First-principles data

| Formula | Space group | System | Method | Remark | Shortest In-P distance (among the unstrained crystal's neighbours, at the highest stress) [Å] | Longest In-P distance (among the unstrained crystal's neighbours, at the highest stress) [Å] |
|---|---|---|---|---|---|---|
| InP | F-43m | in shear on (111) along [-1-12], other stresses relaxed | r²SCAN | past the first instability in r2SCAN | 2.51 | 2.74 |